Computed values

Calculations on a Si atom (bonded to 4 Si at 2.34 to 2.35 Å; 2.6 Å from the defect's centre; 8.8 Å into the Si from the interface) at interstitial H (charge -1; 8.9 Å into the Si from the interface) in a stack of SiO2/Si(001) (model 3) with PBEsol ΔSCF on HSE06 geometries (remark: atoms' shifts narrowly missed their lab check; one small model of the interface; the frozen core made Si's shifts 12% too large in test molecules) yield a ΔE_B(Si 2p) referenced to the mean E_B inside the Si without the defect of -0.51 eV, an initial-state contribution to the Si 2p core-level shift relative to the mean line position inside the defect-free Si of -0.46 eV and a final-state contribution to the Si 2p core-level shift relative to the mean line inside defect-free Si of -0.05 eV. Calculations on O on C's site next to P on C's site in 4H-SiC (space group P63mc) (4H polytype, charge +1, on the C site with 4 Si at 1.89 Å, atom: Si with 2 C at 1.86 to 1.87 Å, 1 P at 2.24 Å, 1 O at 2.35 Å and 1 Si at 2.51 Å, 2.2 Å from the defect) with HSE06 ΔSCF on r²SCAN geometries (remark: such values missed their lab check; the frozen core may make Si's shifts 10 to 20% too large) yield a Si 2p core-level shift relative to the same site in the perfect crystal of 0.02 eV and a Si 2p core-level binding energy shift relative to the average over Si sites in the perfect crystal of 0.03 eV.